Relaxed structures from a DFT study of interstitial Ag at the Cd core of the 30° Shockley partial in CdTe (F-43m)

They can include metastable forms and reference structures, such as a clean host or a free molecule. Learned potentials proposed many of the starting structures, and made any amorphous part.

The defect in the perfect supercell (AgCd288Te288, charge +1), relaxed in r2SCAN:
577
Lattice="24.0947 -22.7167 0 24.0947 22.7167 0 0 0 18.5481" pbc="T T T"
Te 24.093 -19.876 0
Cd 26.77 -18.933 0.001
Te 18.739 -16.088 0
Te 26.768 -16.093 0
Cd 29.442 -15.151 0.001
Cd 21.416 -15.143 0
Te 13.385 -12.303 -0.001
Te 21.416 -12.305 0
Te 29.439 -12.309 0.001
Cd 16.062 -11.356 0
Cd 24.09 -11.358 0.001
Cd 32.105 -11.367 0
Ag 37.478 -9.478 0.006
Te 16.062 -8.517 0
Te 24.091 -8.519 0.001
Te 32.115 -8.527 0.001
Cd 10.708 -7.572 0
Cd 18.738 -7.572 0
Cd 26.763 -7.57 0.001
Cd 34.755 -7.535 0
Te 10.708 -4.732 0
Te 18.74 -4.731 0.001
Te 26.768 -4.733 0.002
Te 34.807 -4.717 0.001
Te 42.832 -4.708 0
Cd 5.354 -3.788 0
Cd 13.385 -3.788 0
Cd 21.416 -3.786 0.002
Cd 29.437 -3.778 0.002
Cd 37.482 -3.763 0.001
Te 5.351 -0.948 0.001
Te 13.385 -0.945 0.001
Te 21.418 -0.946 0.001
Te 29.449 -0.943 0.002
Te 37.481 -0.935 -0.001
Te 45.512 -0.94 -0.001
Cd 0.004 0.003 0.001
Cd 8.029 -0.008 0.001
Cd 16.063 -0.004 0
Cd 24.095 -0.001 0.002
Cd 32.123 0.007 0.001
Cd 40.161 0.01 0
Te 8.024 2.835 0.001
Te 16.064 2.84 0.001
Te 24.097 2.838 0.001
Te 32.127 2.842 0
Te 40.158 2.844 0
Cd 10.7 3.768 0.001
Cd 18.744 3.775 0.001
Cd 26.774 3.785 0.001
Cd 34.803 3.791 0
Cd 42.837 3.791 0
Te 10.682 6.618 0
Te 18.749 6.621 0
Te 26.774 6.624 0.001
Te 34.804 6.628 0
Cd 13.385 7.402 -0.002
Cd 21.431 7.562 0
Cd 29.452 7.573 0
Cd 37.481 7.576 0
Te 13.385 10.346 -0.001
Te 21.425 10.405 0
Te 29.45 10.411 0
Cd 24.106 11.357 -0.001
Cd 32.128 11.359 -0.001
Te 24.093 14.196 -0.001
Te 32.125 14.199 0
Cd 26.775 15.144 -0.001
Cd 18.89 15.199 -0.002
Te 26.77 17.983 -0.001
Cd 21.431 18.943 0
Cd 22.757 -18.929 2.319
Te 22.754 -16.091 2.319
Te 30.782 -16.094 2.32
Cd 17.401 -15.14 2.319
Cd 25.43 -15.146 2.32
Te 17.401 -12.302 2.319
Te 25.43 -12.306 2.32
Te 33.453 -12.309 2.316
Cd 12.047 -11.356 2.318
Cd 20.077 -11.357 2.318
Cd 28.102 -11.36 2.321
Te 12.047 -8.517 2.318
Te 20.077 -8.517 2.319
Te 28.105 -8.52 2.319
Cd 14.724 -7.571 2.318
Cd 22.752 -7.571 2.32
Cd 30.77 -7.561 2.315
Te 6.692 -4.733 2.318
Te 14.724 -4.731 2.319
Te 22.755 -4.732 2.32
Te 30.782 -4.729 2.32
Te 38.819 -4.718 2.317
Cd 9.37 -3.788 2.319
Cd 17.401 -3.787 2.32
Cd 25.429 -3.784 2.321
Cd 33.447 -3.773 2.316
Cd 41.503 -3.772 2.333
Te 1.337 -0.948 2.319
Te 9.369 -0.947 2.319
Te 17.402 -0.946 2.319
Te 25.434 -0.947 2.32
Te 33.466 -0.941 2.319
Te 41.497 -0.94 2.319
Cd 4.015 -0.002 2.32
Cd 12.046 -0.005 2.32
Cd 20.079 -0.003 2.32
Cd 28.108 0.002 2.321
Cd 36.142 0.01 2.321
Cd 44.178 0.007 2.32
Te 4.012 2.838 2.32
Te 12.047 2.84 2.32
Te 20.082 2.838 2.32
Te 28.112 2.839 2.32
Te 36.143 2.844 2.319
Te 44.173 2.843 2.319
Cd 6.688 3.779 2.321
Cd 14.729 3.768 2.325
Cd 22.76 3.781 2.32
Cd 30.788 3.788 2.319
Cd 38.82 3.792 2.319
Te 14.738 6.619 2.339
Te 22.76 6.623 2.321
Te 30.788 6.626 2.319
Te 38.819 6.629 2.318
Cd 9.359 7.562 2.334
Cd 17.421 7.563 2.317
Cd 25.439 7.57 2.319
Cd 33.465 7.575 2.318
Te 17.405 10.408 2.328
Te 25.436 10.409 2.319
Te 33.465 10.413 2.318
Cd 20.093 11.343 2.316
Cd 28.115 11.358 2.318
Te 20.086 14.187 2.337
Te 28.109 14.197 2.317
Cd 22.771 15.146 2.323
Cd 30.788 15.144 2.318
Te 22.755 17.983 2.318
Cd 25.436 18.931 2.318
Te 36.112 -8.495 2.368
Cd 38.843 -7.539 2.36
Cd 12.023 11.329 2.356
Te 24.093 -19.877 4.638
Cd 26.77 -18.933 4.639
Te 18.74 -16.088 4.637
Te 26.768 -16.093 4.638
Cd 29.442 -15.15 4.64
Cd 21.416 -15.143 4.637
Te 13.385 -12.302 4.636
Te 21.416 -12.304 4.637
Te 29.444 -12.309 4.638
Cd 16.062 -11.356 4.637
Cd 24.09 -11.358 4.638
Cd 32.117 -11.374 4.647
Te 16.062 -8.517 4.637
Te 24.092 -8.519 4.638
Te 32.102 -8.53 4.636
Cd 10.708 -7.573 4.637
Cd 18.738 -7.571 4.637
Cd 26.765 -7.571 4.639
Te 10.708 -4.732 4.637
Te 18.74 -4.731 4.638
Te 26.771 -4.733 4.639
Te 34.806 -4.705 4.636
Te 42.838 -4.727 4.642
Cd 5.355 -3.788 4.636
Cd 13.385 -3.788 4.638
Cd 21.416 -3.786 4.639
Cd 29.442 -3.782 4.643
Cd 37.493 -3.77 4.647
Te 5.353 -0.948 4.638
Te 13.385 -0.947 4.638
Te 21.418 -0.946 4.638
Te 29.45 -0.946 4.639
Te 37.483 -0.939 4.638
Te 45.512 -0.944 4.637
Cd 0.002 0.002 4.638
Cd 8.03 -0.005 4.638
Cd 16.064 -0.008 4.639
Cd 24.095 -0.002 4.639
Cd 32.123 0.006 4.639
Cd 40.161 0.011 4.639
Te 8.029 2.837 4.638
Te 16.067 2.835 4.643
Te 24.097 2.838 4.639
Te 32.127 2.842 4.637
Te 40.159 2.845 4.637
Cd 10.705 3.774 4.639
Cd 18.745 3.779 4.639
Cd 26.774 3.785 4.638
Cd 34.803 3.792 4.638
Cd 42.836 3.792 4.637
Te 10.704 6.62 4.642
Te 18.744 6.623 4.639
Te 26.774 6.624 4.638
Te 34.803 6.628 4.637
Cd 13.375 7.561 4.649
Cd 21.425 7.566 4.639
Cd 29.451 7.572 4.637
Cd 37.48 7.577 4.637
Te 13.394 10.407 4.644
Te 21.42 10.408 4.638
Te 29.449 10.411 4.637
Cd 16.073 11.35 4.65
Cd 24.102 11.356 4.637
Cd 32.127 11.359 4.636
Te 16.071 14.19 4.647
Te 24.097 14.195 4.64
Te 32.125 14.198 4.636
Cd 26.777 15.145 4.637
Cd 18.748 15.158 4.65
Te 26.771 17.983 4.636
Cd 21.427 18.937 4.638
Cd 34.723 -7.514 4.768
Cd 22.756 -18.929 6.956
Te 22.754 -16.09 6.956
Te 30.783 -16.096 6.956
Cd 17.402 -15.14 6.955
Cd 25.429 -15.145 6.957
Te 17.401 -12.302 6.955
Te 25.43 -12.306 6.956
Te 33.461 -12.312 6.96
Cd 12.047 -11.356 6.955
Cd 20.077 -11.357 6.955
Cd 28.103 -11.361 6.958
Te 12.046 -8.517 6.955
Te 20.078 -8.518 6.955
Te 28.104 -8.522 6.957
Te 36.158 -8.531 6.969
Cd 14.723 -7.571 6.956
Cd 22.753 -7.571 6.956
Cd 30.771 -7.57 6.965
Cd 38.831 -7.557 6.962
Te 6.692 -4.733 6.955
Te 14.724 -4.731 6.956
Te 22.756 -4.732 6.957
Te 30.789 -4.734 6.957
Te 38.824 -4.727 6.96
Cd 9.37 -3.788 6.956
Cd 17.401 -3.788 6.957
Cd 25.431 -3.786 6.958
Cd 33.457 -3.771 6.965
Cd 41.504 -3.774 6.962
Te 1.338 -0.947 6.956
Te 9.369 -0.948 6.956
Te 17.402 -0.948 6.957
Te 25.435 -0.947 6.957
Te 33.466 -0.939 6.957
Te 41.498 -0.941 6.956
Cd 4.016 -0.002 6.957
Cd 12.046 -0.006 6.957
Cd 20.079 -0.003 6.957
Cd 28.109 0.001 6.958
Cd 36.142 0.01 6.957
Cd 44.178 0.006 6.956
Te 4.013 2.838 6.956
Te 12.046 2.837 6.957
Te 20.082 2.838 6.957
Te 28.112 2.838 6.957
Te 36.144 2.844 6.955
Te 44.173 2.843 6.955
Cd 6.689 3.779 6.957
Cd 14.723 3.777 6.958
Cd 22.759 3.782 6.957
Cd 30.788 3.789 6.956
Cd 38.82 3.793 6.956
Te 14.727 6.622 6.956
Te 22.759 6.623 6.957
Te 30.788 6.626 6.955
Te 38.819 6.63 6.955
Cd 9.361 7.56 6.962
Cd 17.405 7.563 6.957
Cd 25.437 7.569 6.956
Cd 33.465 7.575 6.955
Te 17.408 10.406 6.96
Te 25.435 10.409 6.955
Te 33.464 10.413 6.955
Cd 12.037 11.341 6.961
Cd 20.087 11.356 6.957
Cd 28.113 11.358 6.955
Te 20.082 14.196 6.957
Te 28.111 14.197 6.955
Cd 22.763 15.147 6.956
Cd 30.789 15.144 6.955
Te 22.758 17.985 6.955
Cd 25.438 18.932 6.955
Te 24.093 -19.877 9.274
Cd 26.77 -18.933 9.274
Te 18.74 -16.088 9.274
Te 26.769 -16.093 9.275
Cd 21.416 -15.143 9.274
Cd 29.443 -15.15 9.275
Te 13.385 -12.302 9.274
Te 21.416 -12.304 9.274
Te 29.445 -12.308 9.275
Cd 16.062 -11.356 9.274
Cd 24.09 -11.358 9.275
Cd 32.115 -11.359 9.275
Te 16.062 -8.517 9.274
Te 24.091 -8.519 9.275
Te 32.127 -8.52 9.276
Cd 10.709 -7.572 9.274
Cd 18.739 -7.572 9.274
Cd 26.763 -7.571 9.275
Cd 34.798 -7.569 9.275
Te 10.707 -4.732 9.274
Te 18.741 -4.733 9.275
Te 26.773 -4.733 9.276
Te 34.805 -4.733 9.275
Te 42.84 -4.731 9.274
Cd 5.356 -3.788 9.274
Cd 13.385 -3.788 9.275
Cd 21.417 -3.787 9.276
Cd 29.446 -3.784 9.276
Cd 37.477 -3.774 9.274
Te 5.353 -0.948 9.275
Te 13.385 -0.947 9.275
Te 21.419 -0.947 9.275
Te 29.451 -0.948 9.276
Te 37.483 -0.941 9.274
Te 45.513 -0.944 9.273
Cd 0.002 0.002 9.274
Cd 8.03 -0.004 9.274
Cd 16.062 -0.005 9.275
Cd 24.095 -0.002 9.275
Cd 32.123 0.009 9.275
Cd 40.16 0.009 9.274
Te 8.029 2.837 9.275
Te 16.064 2.837 9.274
Te 24.097 2.837 9.275
Te 32.127 2.844 9.275
Te 40.158 2.844 9.273
Cd 10.705 3.777 9.274
Cd 18.743 3.779 9.275
Cd 26.774 3.785 9.275
Cd 34.804 3.792 9.274
Cd 42.836 3.791 9.274
Te 10.709 6.62 9.274
Te 18.744 6.621 9.273
Te 26.773 6.624 9.274
Te 34.804 6.628 9.274
Cd 13.385 7.562 9.273
Cd 21.422 7.568 9.274
Cd 29.45 7.573 9.274
Cd 37.48 7.577 9.273
Te 13.39 10.406 9.273
Te 21.421 10.409 9.273
Te 29.449 10.411 9.274
Cd 16.066 11.356 9.273
Cd 24.101 11.358 9.273
Cd 32.127 11.359 9.273
Te 16.069 14.196 9.273
Te 24.096 14.197 9.273
Te 32.126 14.198 9.274
Cd 18.749 15.149 9.274
Cd 26.776 15.145 9.273
Te 26.772 17.983 9.274
Cd 21.425 18.936 9.274
Cd 22.756 -18.929 11.592
Te 22.754 -16.091 11.592
Te 30.783 -16.095 11.593
Cd 17.402 -15.141 11.592
Cd 25.43 -15.146 11.592
Te 17.401 -12.303 11.592
Te 25.43 -12.306 11.593
Te 33.461 -12.312 11.589
Cd 12.046 -11.356 11.592
Cd 20.077 -11.357 11.593
Cd 28.103 -11.361 11.591
Te 12.047 -8.517 11.593
Te 20.078 -8.518 11.594
Te 28.104 -8.521 11.593
Te 36.159 -8.531 11.581
Cd 14.724 -7.572 11.593
Cd 22.752 -7.571 11.595
Cd 30.772 -7.57 11.587
Cd 38.832 -7.557 11.584
Te 6.692 -4.733 11.593
Te 14.724 -4.731 11.593
Te 22.756 -4.732 11.595
Te 30.79 -4.733 11.595
Te 38.825 -4.727 11.588
Cd 9.369 -3.788 11.593
Cd 17.401 -3.789 11.593
Cd 25.431 -3.785 11.594
Cd 33.458 -3.772 11.586
Cd 41.504 -3.774 11.586
Te 1.338 -0.946 11.592
Te 9.368 -0.947 11.593
Te 17.403 -0.948 11.592
Te 25.434 -0.947 11.594
Te 33.466 -0.939 11.592
Te 41.498 -0.94 11.591
Cd 4.015 -0.002 11.593
Cd 12.045 -0.006 11.593
Cd 20.08 -0.003 11.593
Cd 28.109 0.001 11.593
Cd 36.142 0.01 11.59
Cd 44.178 0.006 11.591
Te 4.013 2.838 11.593
Te 12.046 2.837 11.592
Te 20.082 2.838 11.592
Te 28.112 2.839 11.593
Te 36.143 2.844 11.592
Te 44.173 2.842 11.592
Cd 6.689 3.78 11.593
Cd 14.723 3.776 11.59
Cd 22.76 3.782 11.593
Cd 30.787 3.789 11.594
Cd 38.82 3.793 11.591
Te 14.728 6.621 11.589
Te 22.759 6.623 11.591
Te 30.788 6.627 11.592
Te 38.819 6.629 11.591
Cd 9.362 7.56 11.587
Cd 17.406 7.564 11.59
Cd 25.438 7.57 11.592
Cd 33.465 7.575 11.592
Te 17.409 10.407 11.586
Te 25.435 10.409 11.591
Te 33.464 10.413 11.592
Cd 12.038 11.341 11.584
Cd 20.089 11.357 11.59
Cd 28.113 11.358 11.592
Te 20.084 14.196 11.59
Te 28.111 14.197 11.591
Cd 22.765 15.147 11.59
Cd 30.789 15.144 11.592
Te 22.759 17.984 11.591
Cd 25.438 18.932 11.592
Cd 34.727 -7.518 13.786
Te 24.093 -19.878 13.911
Cd 26.769 -18.933 13.911
Te 18.739 -16.089 13.911
Te 26.768 -16.093 13.912
Cd 29.442 -15.15 13.909
Cd 21.416 -15.143 13.911
Te 13.385 -12.303 13.91
Te 21.416 -12.305 13.911
Te 29.444 -12.308 13.911
Cd 16.062 -11.356 13.911
Cd 24.09 -11.358 13.911
Cd 32.117 -11.374 13.901
Te 16.062 -8.517 13.912
Te 24.093 -8.519 13.913
Te 32.104 -8.53 13.916
Cd 10.708 -7.572 13.911
Cd 18.738 -7.572 13.912
Cd 26.765 -7.57 13.911
Te 10.707 -4.732 13.911
Te 18.74 -4.732 13.913
Te 26.771 -4.733 13.913
Te 34.807 -4.708 13.915
Te 42.839 -4.727 13.905
Cd 5.355 -3.787 13.911
Cd 13.385 -3.787 13.911
Cd 21.416 -3.786 13.912
Cd 29.442 -3.781 13.908
Cd 37.492 -3.77 13.9
Te 5.353 -0.947 13.911
Te 13.385 -0.946 13.912
Te 21.418 -0.947 13.912
Te 29.449 -0.946 13.912
Te 37.482 -0.939 13.91
Te 45.512 -0.945 13.91
Cd 0.002 0.001 13.911
Cd 8.03 -0.004 13.911
Cd 16.063 -0.007 13.91
Cd 24.094 -0.002 13.912
Cd 32.123 0.006 13.91
Cd 40.161 0.01 13.908
Te 8.029 2.838 13.912
Te 16.067 2.836 13.906
Te 24.097 2.838 13.912
Te 32.127 2.842 13.912
Te 40.158 2.845 13.91
Cd 10.706 3.773 13.91
Cd 18.745 3.779 13.911
Cd 26.773 3.785 13.911
Cd 34.803 3.791 13.91
Cd 42.836 3.791 13.91
Te 10.705 6.619 13.906
Te 18.745 6.623 13.908
Te 26.774 6.624 13.911
Te 34.803 6.628 13.911
Cd 13.377 7.558 13.896
Cd 21.426 7.566 13.909
Cd 29.451 7.572 13.911
Cd 37.481 7.576 13.91
Te 13.396 10.405 13.899
Te 21.422 10.408 13.908
Te 29.449 10.411 13.911
Cd 16.073 11.35 13.895
Cd 24.103 11.355 13.91
Cd 32.127 11.359 13.91
Te 16.073 14.191 13.899
Te 24.099 14.195 13.907
Te 32.125 14.198 13.911
Cd 26.778 15.145 13.909
Cd 18.749 15.158 13.897
Te 26.771 17.984 13.911
Cd 21.428 18.937 13.908
Cd 22.756 -18.93 16.229
Te 22.754 -16.091 16.23
Te 30.782 -16.094 16.229
Cd 17.401 -15.142 16.229
Cd 25.429 -15.146 16.23
Te 17.401 -12.303 16.23
Te 25.429 -12.306 16.23
Te 33.452 -12.31 16.232
Cd 12.047 -11.357 16.229
Cd 20.077 -11.358 16.229
Cd 28.101 -11.36 16.228
Te 12.046 -8.518 16.229
Te 20.078 -8.518 16.23
Te 28.106 -8.521 16.231
Te 36.115 -8.5 16.183
Cd 14.723 -7.571 16.23
Cd 22.752 -7.571 16.231
Cd 30.77 -7.56 16.235
Cd 38.843 -7.533 16.182
Te 6.692 -4.732 16.23
Te 14.724 -4.731 16.23
Te 22.755 -4.732 16.231
Te 30.782 -4.729 16.232
Te 38.819 -4.715 16.231
Cd 9.37 -3.788 16.23
Cd 17.401 -3.787 16.231
Cd 25.429 -3.785 16.231
Cd 33.447 -3.773 16.234
Cd 41.504 -3.771 16.214
Te 1.337 -0.947 16.23
Te 9.369 -0.947 16.23
Te 17.402 -0.946 16.23
Te 25.434 -0.947 16.231
Te 33.465 -0.941 16.23
Te 41.497 -0.939 16.229
Cd 4.015 -0.003 16.23
Cd 12.046 -0.005 16.231
Cd 20.08 -0.004 16.231
Cd 28.108 0.002 16.23
Cd 36.141 0.01 16.227
Cd 44.178 0.007 16.227
Te 4.012 2.838 16.23
Te 12.047 2.839 16.231
Te 20.081 2.838 16.23
Te 28.112 2.839 16.23
Te 36.142 2.844 16.229
Te 44.173 2.843 16.229
Cd 6.688 3.779 16.229
Cd 14.728 3.767 16.224
Cd 22.76 3.781 16.23
Cd 30.787 3.789 16.23
Cd 38.82 3.792 16.229
Te 14.739 6.618 16.207
Te 22.761 6.622 16.228
Te 30.788 6.626 16.23
Te 38.819 6.629 16.229
Cd 9.359 7.561 16.214
Cd 17.422 7.561 16.23
Cd 25.44 7.569 16.23
Cd 33.465 7.574 16.229
Te 17.409 10.407 16.215
Te 25.436 10.409 16.229
Te 33.465 10.413 16.229
Cd 12.024 11.321 16.187
Cd 20.096 11.342 16.23
Cd 28.115 11.358 16.229
Te 20.087 14.187 16.209
Te 28.11 14.197 16.229
Cd 22.773 15.146 16.224
Cd 30.789 15.145 16.229
Te 22.755 17.983 16.229
Cd 25.436 18.931 16.229
Cd 16.109 11.324 18.544
Te 16.114 14.219 18.545
